rev-vdW-DF2 run on Ni(PF3) adsorbed on Ni/Si-terminated NiSi(010) (axes b < a < c) finished: minimum adsorbate–surface Ni–Si distance = 2.20 Å, nearest-neighbor distance from adsorbate Ni to surface Ni = 2.44 Å, Ni–P bond length in the adsorbate = 2.07 Å, F–P bond length in the adsorbate = 1.58 Å